- bare Ru(0001) versus amorphous SiO2 with 4.1 OH per nm², initial uptake of RuO4 after the inhibitor trimethoxy(propyl)silane (100 Pa; a layer with a one-molecule gap in each cell wherever it stays), precursor at 10 Pa: transition-state theory on optB88-vdW//r2SCAN+rVV10 (no better than guessing on published processes) (remark: r2SCAN+rVV10 missed its lab check on sticking probabilities; first steps on ideal surfaces, not a film's selectivity; one patch of a glass that a learned potential made; the slab has a lower form; this approach missed its lab check on selectivity; uptake on Ru(0001) may be too high) log10 of the ratio of the uptake rate on Ru(0001) to that on SiO2 at 250 °C 6.1, log10 of the ratio of the uptake rate on Ru(0001) to that on SiO2 at 350 °C 5.8